As on Ga's site with added H near the interface of Al2O3 on As-terminated In0.5Ga0.5As(001) (5.5 Å deep in In0.5Ga0.5As, interface 1, top As-terminated In0.5Ga0.5As(001)/Al2O3 interface) was studied in HSE06 (remark: one site in one model; shallow levels aren't counted; the passivant doesn't stay bonded at the defect), where its stable charge from the valence band maximum to the conduction band minimum of In0.5Ga0.5As equals 1 e.